Simulation summary

At the DFT (r2SCAN) level, zinc hopping between interstitial positions in theta-Al2O3 (C2/m, monoclinic) (path: the lowest for long-range travel along one line, charge +2) (remark: not checked against measurements) shows a migration barrier of 0.90 eV, a migration volume (positive if pressure raises the barrier) of -1.0 Å³, a slope of the migration barrier with tensile biaxial strain in the (001) plane of -169 meV/% and a slope of the migration barrier with tensile strain under uniaxial stress along [100] of -29 meV/%.
At the rev-vdW-DF2 level, the band of the Si-H stretch of SiH3 bonded to C (2 modes per cell) at the reacting site after the step Si2H6(g) → SiH3* + SiH3* (at the two atoms of one dimer (bare Si and bare C)) on otherwise H-covered Si(001)-2×1 (2.4 nm² cell) (remark: not checked against measurements; the product may have lower forms) shows an infrared intensity (per cell, field normal to the surface) of 35 km/mol.
According to PBEsol (partly with r2SCAN force constants) + T-matrix and Boltzmann transport, the iron interstitial in InN (charge +2, 4 unpaired electrons, no free-carrier scattering, 1e20 defects/cm³, 300 K, relaxation-time approximation) (remark: the same calculation in r2SCAN missed its lab check on dopants that give free carriers; the defect's scattering is probably a little low; leaves out scattering by the defect's spin or reorientation; the host's gap nearly or wholly closes in this functional) has a phonon frequency (below which 50% of the heat is carried) of 1.4 THz and a phonon mean free path (below which 50% of the heat is carried) of 530 nm.
According to DD-r2SCAN, the sodium interstitial complexed with a germanium-for-silicon substitution in α-quartz SiO2 (P3221, trigonal) (net spin 1 μB at charge 0 and 0 μB at charge -1, in a metastable form at charge -1) (remark: one charge is never the lowest (negative U)) has a mass-weighted displacement ΔQ between the charge states (0/-1) of 3.25 amu^½ Å and a largest displacement of an atom between the charge states (0/-1) of 0.34 Å.
According to DD-r2SCAN + one-dimensional multiphonon theory with HSE06 coupling, a gallium vacancy complexed with a nitrogen-for-oxygen substitution in beta-Ga2O3 (on the Ga site with 4 O neighbours at a mean 1.84 Å and the O site with 3 Ga neighbours at a mean 1.87 Å, net spin 1 μB at charge -1 and 0 μB at charge -2, in a metastable form at charge -1) (remark: one charge is never the lowest (negative U); the host also self-traps holes; from an extrapolated curve; depends on where the coupling is taken; such values missed their lab check badly, and real capture can be far faster) has a direct multiphonon capture cross-section at 300 K (hole capture at charge -2) of 3.2e-17 cm².
According to r2SCAN ΔSCF on HSE06 geometries, an O atom (bonded to 3 Al at 1.76 to 1.84 Å; 4.5 Å from the defect's centre; 2.4 Å into the amorphous Al2O3 from the interface) at an O vacancy (charge +2; 4.3 Å into the amorphous Al2O3 from the interface) in a stack of Si(001) with an overlayer of Al2O3 (remark: atoms' shifts narrowly missed their lab check; one small model of the interface; includes a wider rearrangement of the stack; an unsure alignment) has a core-level O 1s binding-energy shift (relative to the mean line inside the amorphous Al2O3 without the defect) of 0.58 eV.
According to hybrid DFT (HSE06), near-interfacial V_O in an amorphous Y2O3/SiO2 bilayer, both layers amorphous (2.7 Å into the amorphous Y2O3 from interface 1, at a site bonded to 4 Y) (remark: one site in one model; the defect moves or rebonds away from this site) has a net spin moment (charge state +2) of 0.00 μB and a shortest distance across the vacancy, Y-Y (charge state +2) of 3.57 Å.
At the HSE06 on r2SCAN geometries level, an O atom (bonded to 1 In, 1 Ga and 2 Zn; 2.82 Å from the defect) (the lower in coupling of 2 such) at an O vacancy with one H 3.7 Å away (charge -1; as H on metal; the missing O was bonded to 1 In, 1 Ga and 2 Zn; the metals nearest to the vacant site are Ga at 1.2 Å, Ga at 1.7 Å, Ga at 2.8 Å, Zn at 3.0 Å and In at 3.3 Å) in a-InGaZnO4 (cooling rate 3 K/ps) (remark: such values missed their lab check; a learned potential made the glass; it may ionize in a larger cell; metals trap two of the electrons, and in HSE06 such forms are almost never as stable as charge +1; the sign means little, as η is near 1) shows a quadrupole coupling C_Q of ¹⁷O of -1.48 MHz.